Simulation summary

crystal	system	functional	remark	binding energy (positive if bound) relative to interstitial H 5.4 Å into the amorphous HfO2 (Fermi level at the VBM of monolayer MoS2) [eV]	binding energy (positive if bound) relative to interstitial H 5.4 Å into the amorphous HfO2 (Fermi level at mid-gap of monolayer MoS2) [eV]	binding energy (positive if bound) relative to interstitial H 5.4 Å into the amorphous HfO2 (Fermi level at the CBM of monolayer MoS2) [eV]
near-interfacial O-DB (backed by 2 Hf, H added) in the amorphous HfO2/1L-MoS2 stack	1.4 Å into the a-HfO2 from interface 2	r2SCAN+rVV10	one site in one model; a lower structure may be missing; not checked against measurements	0.73	0.80	0.80